Computed values

## HCl-induced splitting of Sn(OH)-OSnOH (SnO model cluster) at its Sn–O bond under aqueous conditions, with 3 extra waters treated explicitly, 1 mol L⁻¹ preassembled etchant, metal first coordinates the incoming group
ωB97M-V/SMD//B3LYP-D4 results
remark: this method missed its lab check; rough, as its top isn't a saddle; the metal has fewer neighbors than in many solids, so may react far more easily than its film; the metal may hold too few waters; ωB97M-V's barriers on metals are below measured ones; forms with a further bridge, which can be much lower, were left out
gas-phase electronic part of the Gibbs energy barrier at 25 °C: 40.0 kJ/mol
continuum solvation part of the Gibbs energy barrier at 25 °C: -3.9 kJ/mol
zero-point part of the Gibbs energy barrier at 25 °C: -11.5 kJ/mol
thermal enthalpy part of the Gibbs energy barrier at 25 °C: 1.3 kJ/mol
entropic (-TΔS) part of the Gibbs energy barrier at 25 °C: -4.2 kJ/mol